DFT results

* TaMoS₃ in #182, (0001) surface plane, slab: large: the study of adsorption in BEEF-vdW (on RPBE's structures) spread of the adsorption energy of H over BEEF-vdW's ensemble 0.13 eV, spread of the adsorption energy of N over BEEF-vdW's ensemble 0.17 eV, spread of the adsorption energy of H less that of N over BEEF-vdW's ensemble 0.08 eV